First-principles data

compound & space group & system & theory & remark & surface energy σ [J/m2] & experiment \\
\hline
LuZrCo₂Si₂ (201̄) & P2₁/m & spin polarisation off & GGA-PBEsol & - & 2.12 & - \\
In2Ga4SeS5 & Cc & (001) surface & r2SCAN+rVV10 & - & 0.13 & - \\
titania (310) & Pm3̄m & - & r2SCAN+rVV10 & - & 1.23 & TiO2 (rutile, P42/mnm): mean surface energy = 2.2 J/m² (anhydrous surface) \\
PdInSn (331) & F4̄3m & - & r²SCAN & - & 0.81 & - \\
2Ha-tantalum diselenide (0001) & - & - & r2SCAN+D4 & - & 0.15 & - \\
HgZn3S4 & Pmn21 & (100) surface & r²SCAN & - & 0.41 & - \\
Ba4Nd2Cu5TaO14 & P4/mmm & (110) surface & r²SCAN & - & 1.44 & - \\
Cs₂CaCl₄ (116) & I4/mmm & - & r²SCAN & - & 0.23 & - \\
ordered RuGa₀.₅Al₀.₅ (210) & Fm3̄m & - & r²SCAN & - & 2.43 & - \\
La₈AuGaAl₆O₂₄ (011) & P1̄ & - & r²SCAN & - & 1.12 & - \\
TiMo₃C₄ (101̄0) & P3̄m1 & - & r²SCAN & - & 2.36 & - \\
MgZrO3 & R-3 & (0001) surface & r²SCAN & - & 1.06 & - \\
double perovskite LiLa₂NbO₆ (011) & - & - & r²SCAN & - & 0.89 & - \\
Ti₄Pt₂CN₂ (0001) & P3̄m1 & - & r²SCAN & - & 1.18 & - \\
ZnTiN2 & P21 & (10-3) surface & r2SCAN+rVV10 & - & 1.81 & - \\
Zn2Ge3O8 & Cmc21 & (021) surface & r²SCAN & may be polar & 1.25 & - \\
RbLa₂InGeTe₂ (101̄3) & P6₃/mmc & - & r2SCAN+rVV10 & - & 0.58 & - \\
Na₃SrNb₄O₁₂ (101̄1) & R3̄c & - & r²SCAN & - & 1.07 & - \\
double perovskite Ca₂AlNbO₆ (010) & - & - & r²SCAN & - & 1.42 & - \\
Pt₂CuAl (221) & P4/mmm & - & r²SCAN & - & 1.94 & - \\
OsSeS & R3 & (10-11) surface & r²SCAN & - & 1.31 & - \\
epsilon-niobium mononitride (202̄1) & P6₃/mmc & - & r²SCAN & - & 1.56 & - \\
CaPbS₂ (110) & Fd3̄m & - & r2SCAN+rVV10 & - & 0.66 & - \\
Pt3Te8 & P-3m1 & (01-12) surface & r²SCAN & perhaps lowered by a distortion & 0.31 & - \\